Computed values

- aluminum trichloride (AlCl3), Si(Al) in a sheet, site fraction 1/8: HSE03 CBM depth below vacuum 4.68 eV